compound & symmetry & system & method & theoretical electronic band gap [eV] \\
\hline
S4SnTi (110) surface & Imma, #74 & film 10.2 angstroms in thickness & PBE & 0.9 \\
ordered LiFeP0.5Sb0.5 & P4mm, #99 & - & PBEsol & 0.0 \\